Simulation summary

Task: estimate the DFT (r2SCAN) result for UOsAl (Cmcm, No. 63).
Answer: net magnetization 0.00 Bohr magnetons per atom

Q: What does DFT (r2SCAN) give for K2NaScP2 (Ibam, No. 72)?
A: The net magnetization is 0.00 Bohr magnetons per atom.

Q: What does DFT (r2SCAN) give for Cu2CdSe6 (Pmn21, No. 31) (spin polarization neglected)?
A: The atomic volume is 21.5 Å³ per atom.

Q: What does r2SCAN+rVV10 give for LaZrF7 (P21/m)?
A: The ρ_calc is 5.21 g cm⁻³, the ΔE vs. competing phases is 17 meV atom⁻¹ and the cohesive energy (E_coh) is 6.10 eV per atom.

Q: What does hybrid DFT (HSE06) give for Na2SnBr6 (P-31m, No. 162)?
A: The computed E_g (direct) is 2.73 eV.

Q: What does r2SCAN+U give for HoVO3 (Pnma, No. 62)?
A: The ρ_calc is 7.87 g cm⁻³ and the ΔE vs. competing phases is -47 meV atom⁻¹.

Task: estimate the DFT (r2SCAN) result for Sc2TiIr5B2 (P4/mbm).
Answer: formation energy -0.97 eV per atom

Q: What does DFT (r2SCAN) give for Zr3Ta5V16 (P-43m, No. 215) (spin polarization neglected)?
A: The ρ_calc is 8.92 g cm⁻³, the cohesive energy (E_coh) is 5.51 eV per atom and the N(E_F) is 1.781 per eV per atom.